{"formula": "interstitial O atom beneath the TaSi2(10-12) surface with Si termination", "case": "9.8 O/nm² adlayer (10 per cell), weakest-bound atom placed in its most stable position at most 2.15 Å beneath the surface, all others adsorbed", "xc": "rev-vdW-DF2", "remark": "this method missed its lab check on pure metals; reference state: metastable, as a structure with one of the layer's atoms under the surface lies lower", "energy with respect to surface-adsorbed O [eV]": -0.22}
{"formula": "subsurface O_i in W(110)", "case": "10.5 O/nm² adlayer (6 per cell), weakest-bound atom placed in its most stable position at most 2.15 Å beneath the surface, all others adsorbed", "xc": "RPBE on rescaled rev-vdW-DF2 geometries", "remark": "the same calculation in rev-vdW-DF2 missed its lab check on pure metals", "energy with respect to surface-adsorbed O [eV]": 3.82}
{"formula": "subsurface interstitial O under the Co/Si-terminated CoSi(100) surface", "case": "the most weakly bound atom of an adsorbed layer of 10.3 O atoms/nm² (8 per cell), with the others left on the surface, most stable site 2.15 to 4.3 Å deep", "xc": "RPBE on rescaled rev-vdW-DF2 geometries", "remark": "the same calculation in rev-vdW-DF2 missed its lab check on pure metals; reference state: metastable, as a structure with a displaced host atom lies lower", "energy with respect to surface-adsorbed O [eV]": 2.79}